crystal, symmetry, system, method, remark, result
ruthenium metal (Ru), #194, "Al_Ru at a basal <a>-type edge dislocation, dislocation with 1/3⟨11-20⟩ Burgers vector on the (0001) slip plane, line parallel to ⟨1-100⟩, supercell length 9.3 Å per defect along the line", PBEsol, -, distance between Al and its closest neighboring atom in the bulk 2.66 angstrom; Löwdin charge of Al in the bulk -0.50 e
silicon carbide (SiC), #186, "Al substituting for Si at an a-type threading edge dislocation (TED), 4H polytype, b = 1/3⟨11-20⟩, line direction [0001], slip plane (1-100), lowest-energy core found, defect spacing 10.1 Å along the line", r2SCAN, -, "shortest bond length of Al at the dislocation core in the -1 charge state 1.97 angstrom; Löwdin charge on Al at the dislocation core in charge state -1 0.71 e; distance of the lowest-energy site from the dislocation core centre, charge state -1 0.9 angstrom; ΔV/V (Voronoi) of its most favorable site in the clean core (q = -1) 36.3 %"
gallium(III) nitride (GaN), #186, "Al_Ga at an (a+c)-type threading mixed dislocation, 1/3⟨11-23⟩(1-100) slip system, dislocation line along [0001], lowest-energy core configuration found, 1 defect per 10.4 Å of dislocation length", r2SCAN, -, "shortest bond length of Al at the dislocation core in the 0 charge state 1.82 angstrom; Löwdin charge on Al at the dislocation core in charge state 0 1.10 e; distance of the lowest-energy site from the dislocation core centre, charge state 0 5.5 angstrom; ΔV/V (Voronoi) of its most favorable site in the clean core (q = 0) -7.8 %"
silicon (Si), #227, "Al substituting for Si at the 90° Shockley partial, Burgers vector 1/6⟨112⟩, line along ⟨110⟩, glide plane (111), core structure: glide set, with the double-period reconstruction, one defect per 15.4 Å of line", r2SCAN, -, "d_min(Al–X) in bulk, X = any neighboring atom, charge state -1 2.41 angstrom; Löwdin charge of Al in the bulk, charge state -1 0.04 e"
an extra Al atom in amorphous SiO2 of low density, -, "charge 0, mean over cells' lowest sites", r2SCAN, this method missed its lab check; the glass is a bond-switching model, "d_min(Al–X), X = any neighbouring atom 1.69 angstrom"
Al atom inserted into amorphous ZnSnO3, -, "charge state q = +3, lowest-energy site per supercell, averaged over supercells", r2SCAN, this method missed its lab check; a learned potential made the glass, "d_min(Al–X), X = any neighbouring atom 1.78 angstrom"
extra Al in BPSG doped at 3 B and 2 P per 14 Si, -, "charge state q = +3, lowest-energy site per supercell, averaged over supercells", r2SCAN, this method missed its lab check; the glass is a bond-switching model, "d_min(Al–X), X = any neighbouring atom 1.75 angstrom"
amorphous SiOₓ (x = 1.75) containing one interstitial Al atom, -, "charge state q = 0, lowest-energy site per supercell, averaged over supercells", r2SCAN, this method missed its lab check; the glass is a bond-switching model, "d_min(Al–X), X = any neighbouring atom 1.69 angstrom"